Computed values

| crystal | symmetry | system | functional | remark | isotropic hyperfine constant a(²⁹Si) [MHz] | anisotropic ²⁹Si hyperfine constant b (A∥ = a + 2b) [MHz] |
|---|---|---|---|---|---|---|
| 3C-SiC | F-43m | vacancy of C next to interstitial H, 3C polytype, charge 0, spin 1/2, about C2v symmetry, nucleus: Si with 3 C at 1.88 to 1.97 Å, 3.18 Å from the atom with the most spin, mean of 2 alike | r²SCAN on HSE06 geometries | the isotropic part lacks core polarization | 7.39 | 1.11 |
| diamond cubic Si | Fd-3m | Al on Si's site next to N on Si's site, charge -1, spin 1/2, about Cs symmetry, nucleus: Si with 3 Si at 2.33 Å, with the most spin | r²SCAN on HSE06 geometries | the isotropic part lacks core polarization | -294 | -57.6 |